V5Ru4Co (space group P4/mmm), -0.75% biaxial strain parallel to (001) / PBEsol (remark: doubtful: the average over energy may be far from the value at the Fermi level itself, and can even change the other way) / N(E) within ~0.2 eV of E_F: 1.352 states/eV per atom